Calculated properties

crystal; space group; system; theory; remark; result
Mg3Zn2HgO6; C2; N substituting for O (site 2 of 3), 1 in 18; r²SCAN; -; "total spin moment ms of the cell 1 μ_B; max. atomic spin moment ms 0.510 μ_B"
ordered AlTe0.5Se0.5; -; substitutional Sn on the Al site (next to 1 Al and 3 Te) in a sheet, 1 out of 18; revPBE+D3; doubtful; total spin moment ms of the cell 1 μ_B
dipotassium tetrabromopalladate (K2PdBr4); P4/mmm; substitutional Cu on the Pd site, 16.7% Cu-doped; GGA-PBEsol; -; "total spin moment ms of the cell 1 μ_B; max. atomic spin moment ms 0.421 μ_B"
Al2YLaO6; R32; neutral La vacancy, 40-site supercell; optB86b-vdW; -; "total spin moment ms of the cell 2.984 μ_B; max. atomic spin moment ms 0.284 μ_B"
Al3Ga4As7; Cm; neutral Al vacancy (site 1 of 3), 42-site supercell; GGA-PBE; doubtful; "total spin moment ms of the cell 0.166 μ_B; max. atomic spin moment ms 0.028 μ_B"
PAsO4; Pnma; Si substituting for P, 1 in 8; r²SCAN+rVV10; -; "total spin moment ms of the cell 1 μ_B; max. atomic spin moment ms 0.603 μ_B"
dizinc titanate (Zn2TiO4); P4_122; substitutional Al on the Zn site (4-fold site), 1 out of 8; LDA+U; doubtful; "total spin moment ms of the cell 1 μ_B; max. atomic spin moment ms 0.441 μ_B"
HfZrO4; P-4m2; neutral Hf vacancy, 24-atom cell; r²SCAN; -; "total spin moment ms of the cell 4 μ_B; max. atomic spin moment ms 0.678 μ_B"
B-ditantalum pentoxide; C2/c; substitutional N on the O site (site 1 of 3), 5% N-doped; vdW-DF-cx; -; "total spin moment ms of the cell 1 μ_B; max. atomic spin moment ms 0.629 μ_B"
rhombohedral sodium metaniobate; R3c; substitutional F on the O site, 1 out of 18; GGA-PBE; doubtful; "total spin moment ms of the cell 0.247 μ_B; max. atomic spin moment ms 0.045 μ_B"
chromic fluoride (CrF3); R-3c; neutral F vacancy, 32-site supercell; r²SCAN; -; "total spin moment ms of the cell 25 μ_B; max. atomic spin moment ms 2.706 μ_B"
ilmenite-type LiNbO3; R-3; Zn substituting for Li, 1 in 8; GGA-PBEsol; doubtful; "total spin moment ms of the cell 0.070 μ_B; max. atomic spin moment ms 0.005 μ_B"